Computed values

diamond-cubic Ge in Fd-3m, Zn on Ge's site by DFT-HSE06 -> distance from the Zn atom to its nearest neighbour, Ge (charge 0) 2.37 Å, displacement of the Zn atom from the lattice site (charge 0) 0.01 Å, distance from the Zn atom to its nearest neighbour, Ge (charge -1) 2.38 Å, displacement of the Zn atom from the lattice site (charge -1) 0.03 Å, distance from the Zn atom to its nearest neighbour, Ge (charge -2) 2.37 Å, displacement of the Zn atom from the lattice site (charge -2) 0.05 Å